Calculated properties

Compound, Case, Method, Remark, Activation energy of the vacancy hop relative to Cu's own (barrier difference less binding) [eV]
W substituting for Cu in amorphous Cu50Zr50, averaged over the different sites, r²SCAN, this method missed its lab check; a learned potential made the glass; some hops differ from the host atom's; only 1 site gave a value; sites were chosen for an easy hop of the host's atom, -0.46